Calculated properties

r2SCAN gives RhPtP [Pcca, #54] a permittivity at 633 nm (ε1) of 0.10 and a permittivity at 633 nm (ε2) of 18.
r2SCAN gives ErNiBC [P4/nmm, #129] a permittivity at 633 nm (ε1) of 1.5 and a permittivity at 633 nm (ε2) of 21.
r2SCAN predicts that Sr3Pt4As4 [Immm, #71] has a permittivity at 633 nm (ε1) of -3.9 and a permittivity at 633 nm (ε2) of 13.
r2SCAN gives BaAuAl [P4/nmm, #129] a permittivity at 633 nm (ε1) of 1.1 and a permittivity at 633 nm (ε2) of 19.
r2SCAN gives CaPd5Bi2 [I4/mmm, #139] a permittivity at 633 nm (ε1) of -8.3 and a permittivity at 633 nm (ε2) of 23.
r2SCAN gives SrPt5Ge3 [Cmcm, #63] a permittivity at 633 nm (ε1) of -0.19 and a permittivity at 633 nm (ε2) of 18.
r2SCAN gives CaCu4Al6 [P-6m2, #187] a permittivity at 633 nm (ε1) of -9.6 and a permittivity at 633 nm (ε2) of 29.
r2SCAN gives Ca8MgRh2 [C2/m, #12] a permittivity at 633 nm (ε1) of -6.4 and a permittivity at 633 nm (ε2) of 9.8.
r2SCAN gives Mg3InGa12 [P4/mmm, #123] a permittivity at 633 nm (ε1) of -50 and a permittivity at 633 nm (ε2) of 21.
r2SCAN gives BiPtAlO6 [P-31c] a permittivity at 633 nm (ε1) of 3.1 and a permittivity at 633 nm (ε2) of 3.5.
r2SCAN gives NiCu4Zn4 [I4/mmm, #139] a permittivity at 633 nm (ε1) of -15 and a permittivity at 633 nm (ε2) of 15.
r2SCAN gives MgOs3B4 [Cmcm, #63] a permittivity at 633 nm (ε1) of 12 and a permittivity at 633 nm (ε2) of 12.
r2SCAN predicts that Sc6Ge2TeS3 [C2/m, #12] has a permittivity at 633 nm (ε1) of 4.7 and a permittivity at 633 nm (ε2) of 12.
r2SCAN predicts that Hf5Sn3Ge [P63/mcm, #193] has a permittivity at 633 nm (ε1) of 6.6 and a permittivity at 633 nm (ε2) of 21.
r2SCAN gives TiPtZnAl [F-43m] a permittivity at 633 nm (ε1) of 2.4 and a permittivity at 633 nm (ε2) of 20.
r2SCAN predicts that MgCu2Zn3 [Cmcm] has a permittivity at 633 nm (ε1) of -21 and a permittivity at 633 nm (ε2) of 22.
r2SCAN predicts that CoCu2Al3 [P4/mmm, #123] has a permittivity at 633 nm (ε1) of -1.6 and a permittivity at 633 nm (ε2) of 27.
r2SCAN predicts that ZrRu5Ga4 [P4/mmm, #123] has a permittivity at 633 nm (ε1) of 7.1 and a permittivity at 633 nm (ε2) of 13.
r2SCAN gives TiTaNbMo [Imm2, #44] a permittivity at 633 nm (ε1) of -3.6 and a permittivity at 633 nm (ε2) of 20.
r2SCAN predicts that YCu5In7 [Imm2, #44] has a permittivity at 633 nm (ε1) of -15 and a permittivity at 633 nm (ε2) of 38.
r2SCAN gives Zr2Cu2SnSiAs2 [P-4m2] a permittivity at 633 nm (ε1) of 7.4 and a permittivity at 633 nm (ε2) of 21.
r2SCAN predicts that Mg2Sn3 [Imma, #74] has a permittivity at 633 nm (ε1) of -23 and a permittivity at 633 nm (ε2) of 6.1.
r2SCAN+rVV10 predicts that MgIn2Bi [P4/mmm] has a permittivity at 633 nm (ε1) of -18 and a permittivity at 633 nm (ε2) of 27.
r2SCAN gives Ti6Ta2Mo [P-3, #147] a permittivity at 633 nm (ε1) of -5.6 and a permittivity at 633 nm (ε2) of 29.
r2SCAN+rVV10 gives In3Sn3Se8 [R-3m, #166] a permittivity at 633 nm (ε1) of 9.8 and a permittivity at 633 nm (ε2) of 5.3.
r2SCAN predicts that Hf2ZrIr2In3 [Amm2, #38] has a permittivity at 633 nm (ε1) of 2.6 and a permittivity at 633 nm (ε2) of 27.
r2SCAN gives Sr2Au4Zn3Ga [P-4m2, #115] a permittivity at 633 nm (ε1) of -14 and a permittivity at 633 nm (ε2) of 18.
r2SCAN gives MnRh [Pm-3m, #221] a permittivity at 633 nm (ε1) of -2.4 and a permittivity at 633 nm (ε2) of 27.
r2SCAN gives Tb2Mg [I4/mmm, #139] a permittivity at 633 nm (ε1) of 1.2 and a permittivity at 633 nm (ε2) of 20.
r2SCAN predicts that Y2Cu2SnSi [P-6m2] has a permittivity at 633 nm (ε1) of -6.3 and a permittivity at 633 nm (ε2) of 12.
r2SCAN gives Y4NiRu2 [R-3m, #166] a permittivity at 633 nm (ε1) of -3.3 and a permittivity at 633 nm (ε2) of 16.
r2SCAN+rVV10 predicts that Sr2Pt2Bi [C2/c, #15] has a permittivity at 633 nm (ε1) of 6.2 and a permittivity at 633 nm (ε2) of 17.